First-principles data

ilmenite-type ZnSiO$_{3}$, (11-20) surface plane, 4.8-Å-thick slab
functional: DFT-r2SCAN
electron affinity: 3.75 eV

CsNaPtAs$_{2}$ (Cmcm), (100) surface plane, 6.8-Å-thick slab
functional: DFT-PBEsol
electron affinity: 1.10 eV